Crystal & Symmetry & System & Theory & Result \\
\hline
Cu$_{3}$Co$_{2}$Ni$_{3}$ & P$\bar{4}$m2 & - & EAM (force field) & G$_{VRH}$ 72.07 GPa; Young's modulus (Voigt–Reuss–Hill average) 187.8 GPa; c$_{11}$ 211.6 GPa; c$_{12}$ 131.5 GPa; c$_{13}$ 132.5 GPa; c$_{33}$ 211.7 GPa \\
Fe3Co3Ga2C & P4mm & -0.5% biaxial strain in the (001) plane & PET-OMat-S (machine-learned potential) & E$_{strained}$ − E$_{unstrained}$ 0.430 meV per atom; mean in-plane stress (negative in compression) -1.231 GPa \\
Al5GaN6 & P3m1 & - & DFT-LDA & volume 10.5 Å3/atom \\
ordered Hg$_{0.5}$Zn$_{0.5}$S & R3m & - & PET-OMat-S (machine-learned potential) & volume 23.4 Å3/atom \\